First-principles data

Calculations on an O atom (bonded to 1 In and 2 Ga; to 2 In and 1 Ga without the defect; 2.70 Å from the defect) at interstitial H (charge -1; as a hydroxyl; nearest metals Zn at 2.4 Å, Ga at 2.4 Å, Ga at 2.8 Å, Ga at 3.4 Å and Ga at 3.6 Å) in a-InGaZnO<sub>4</sub> (cooling rate 270 K/ps) with LAK on r²SCAN geometries (remark: such values missed their lab check; a learned potential made the glass; metals trap two of the electrons, and in HSE06 such forms are almost never as stable as charge +1; includes a lasting rearrangement of the glass) yield a nuclear quadrupole coupling constant C_Q of ¹⁷O of 4.95 MHz.